Calculated properties

The (0001) facet of hexagonal Lu (P6<sub>3</sub>/mmc) (13.4 Å thick layer) was studied in DFT (PBEsol), where its surface energy equals 1.30 J/m².

The (001) surface of rock-salt ZnO (Fm-3m) (10.7 Å film) was studied in rSCAN (remark: doubtful: it includes the strain energy of another functional's geometry), where its surface energy equals 0.86 J/m².

The (11-20) facet of hexagonal MoRuN<sub>2</sub> (P6<sub>3</sub>/mmc) (7.2 Å thick layer) was studied in PW91 (remark: doubtful: it includes the strain energy of another functional's geometry), where its surface energy equals 1.79 J/m².

Within PET-MAD-S 1.6 (machine-learned potential), the (10-11) facet of rhombohedral Ba<sub>2</sub>N (R-3m) (16.8 Å thick layer) is found to have a surface energy of 0.31 J/m².

The (001) facet of MgO (6.3 Å thick layer) was studied in r2SCAN meta-GGA, where its surface energy equals 1.10 J/m². Measurements on it find a surface energy of 1.2 J/m² (rock-salt, (001) face).

The (001) facet of rocksalt GaN (Fm-3m) (6.3 Å thick layer) was studied in DFT (PBEsol), where its surface energy equals 1.06 J/m².

The (11-20) facet of rhombohedral AgAuSSe (R3m) (6.0 Å thick layer) was studied in DFT-LDA, where its surface energy equals 0.23 J/m².

The (11-20) surface of YScAlN3 (P3m1) (6.4 Å film) was studied in DFT (PBE) (remark: doubtful: it includes the strain energy of another functional's geometry), where its surface energy equals 1.95 J/m².

Within r2SCAN meta-GGA, the (010) surface of Pt2NiCd (C2/m) (4.1 Å film) (remark: doubtful: it includes the strain energy of another functional's geometry) is found to have a surface energy of 1.76 J/m².

Within PET-MAD-S 1.6 (machine-learned potential), the (100) surface of LuOs2Si2 (I4/mmm) (4.1 Å film) is found to have a surface energy of 2.50 J/m².

The (11-20) surface of In2PAs (P3m1) (8.4 Å film) was studied in DFT (PBE) (remark: doubtful: it includes the strain energy of another functional's geometry), where its surface energy equals 0.43 J/m².

Within SevenNet-0+D3(BJ) (machine-learned potential), the (010) surface of Sr3Ca2O5 (C2/m) (3.5 Å film) is found to have a surface energy of 1.13 J/m².

The (100) facet of orthorhombic HfSnO<sub>4</sub> (Cmmm) (3.4 Å thick layer) was studied in MACE-MPA-0 (machine-learned potential), where its surface energy equals 1.33 J/m².

The (11-20) facet of trigonal AuCuSn<sub>2</sub> (P-3m1) (4.3 Å thick layer) was studied in PET-MAD-S 1.6 (machine-learned potential), where its surface energy equals 0.76 J/m².

The (100) facet of tetragonal NaAg<sub>2</sub>SbS<sub>4</sub> (I-42m) (6.1 Å thick layer) was studied in DFT-LDA, where its surface energy equals 0.42 J/m².

Within rev-vdW-DF2, the (11-20) facet of rhombohedral CoNiSi<sub>4</sub> (R-3m) (7.5 Å thick layer) (remark: doubtful: it includes the strain energy of another functional's geometry) is found to have a surface energy of 1.68 J/m².